DFT results

SiFI3* → SiFI2* + I* on the Ni/Si-terminated NiSi(010) surface (lattice parameters b < a < c) was studied in harmonic transition-state theory on r2SCAN+rVV10//rev-vdW-DF2 (remark: the same calculation in rev-vdW-DF2 missed its lab check on barriers; it probably has a faster way to split; no saddle, as the path falls straight to the products; a reactant or product has no intact minimum), where its log10 of the reverse rate constant in s⁻¹ at 300 °C, per site at unit coverages equals 0.9.
N in place of O at the 180° domain wall on (010) in polar orthorhombic (Pca21) Hf0.5Zr0.5O2 (with the tetragonal pattern kept and the polar layers in register, cations ordered in planes that alternate along c, at -1% biaxial strain across the polar axis, charge -1, defect at (0.25, 0.75, 0.25) of the non-polar parent's cell, 3-fold O site, one defect per 53 Å² of wall) was studied in r2SCAN+rVV10 (remark: not checked against measurements; uncorrected for its images' field, which can attract the wall), where its magnitude of ΔE between the domains on either side of the wall equals 0.043 eV.
Y/W co-doped tetragonal HfO2 (P42/nmc) with 6.25% Y and 3.12% W on the cation sites (stress-free, one quasi-random Hf29Y2WO64 cell) was studied in r2SCAN+rVV10, where its effective coordination number around O equals 3.2 and its mean bond length at O sites equals 2.124 Å.
Within ωB97M-V//ωB97X-D3(BJ), the bimolecular oxidative-addition reaction between IrCl3(g) and SiH2Cl2(g) producing IrH(SiHCl2)Cl3(g) is found to have a κ_Eck at 100 °C for the highest-lying TS of 1, a κ_Eck at 200 °C for the highest-lying TS of 1, a κ_Eck at 300 °C for the highest-lying TS of 1 and a κ_Eck at 400 °C for the highest-lying TS of 1.
the reaction MoH2(EtCp)2* → MoH(EtCp)2* + H* on Mo(110) precovered with 9.1 CO per nm² (1.75 nm² cell) was studied in harmonic transition-state theory on optB88-vdW//rev-vdW-DF2 (remark: the same calculation in rev-vdW-DF2 missed its lab check on clean surfaces' barriers; may be too fast, as any rise to the separated fragments isn't counted), where its log10 of the reactive sticking coefficient at 300 °C, neglecting site blocking by the layer equals 0.0.
A calcium dopant on a gallium site in beta-Ga2O3 in C2/m (charge 0, spin 1/2, on the Ga site with 6 O at a mean 2.00 Å, about C1 symmetry, nucleus: Ca with 6 O at 2.14 to 2.32 Å, part of the defect, 2.32 Å from the atom with the most spin) was studied in r2SCAN on HSE06 geometries (remark: the isotropic part lacks core polarization), where its ⁴³Ca Fermi-contact hyperfine constant equals 2.65 MHz and its anisotropic ⁴³Ca hyperfine constant b (A∥ = a + 2b) equals -0.30 MHz.
Within rev-vdW-DF2, SiH2Cl adsorbed on Si-terminated tetragonal WSi2(112) precovered with 8.0 Cl per nm² (1.24 nm² cell) (remark: the surface itself rearranges; the layer rearranges into a higher form than its reference, and a lower one may exist; the layer has a lower arrangement that the search missed; may include a further rebuilding of the surface) is found to have a net adsorbate charge (Bader partitioning of the electron density) of 0.17 e, a Δφ on adsorption of -0.23 eV and a largest harmonic frequency of the adsorbed species of 2180 cm⁻¹.
Within harmonic transition-state theory on optB88-vdW//rev-vdW-DF2, the surface reaction H2O2* → OOH* + H* over Rh(111) in the presence of 1.9 adsorbed acac groups per nm² (1.57 nm² cell, acac: acetylacetonate) (remark: the same calculation in rev-vdW-DF2 missed its lab check on clean surfaces' barriers; an adsorbed state may be short-lived; only an estimate, as no saddle converged; may be too fast, as any rise to the separated fragments isn't counted; a reactant or product has no intact minimum; further bonds break past the saddle) is found to have a lg(k_fwd/s⁻¹) at 200 °C of 8.7, a lg(k_fwd/s⁻¹) at 300 °C of 9.5 and a lg(k_fwd/s⁻¹) at 400 °C of 10.0.
the H2O adsorbate on Ir(211) with an existing adlayer of 1.6 C5H4Me per nm² (1.82 nm² cell) was studied in RPBE//rev-vdW-DF2 (remark: the same calculation in rev-vdW-DF2 missed its lab check on clean surfaces), where its adsorption energy, with more negative values meaning stronger binding equals -0.16 eV.
Within rev-vdW-DF2, the band of the Ge-Cl stretch of Cl bonded to Ge (one mode per cell) at the reacting site before the step MoO2Cl* → MoO2* + Cl* (earlier: MoO2Cl2 dissociates at its bond to Cl) on bare Ge(100), with buckled dimers (p(2×2)) (1.3 nm² cell) is found to have a band position (harmonic approximation) of 352 cm⁻¹.
Within rev-vdW-DF2//r2SCAN+rVV10, the reaction In* + iPrOH(g) → In(OiPr)* + H* (on O) at a top In atom (originally bonded to 5 O) on bare bixbyite In2O3(111) surface (1.78 nm² cell) (remark: not checked against measurements; a state may be metastable) is found to have an energy change on ligand uptake of -1.48 eV.
the reaction [Ba(C6H6O7)(H2O)8] ⇌ [Ba(C6H5O7)(H2O)5]⁻ + 3 H2O + H⁺ in aqueous solution (ligand, in any protonation state: citrate) was studied in LC-ωPBE-D3(BJ)/SMD//B3LYP-D4 with no outer waters and a literature proton hydration energy (remark: the same calculation in ωB97M-V/SMD missed its lab check; the method's mean absolute error on like measurements is 4.1 log units), where its acid ionization constant (pK_a) at 25 °C equals 1.2.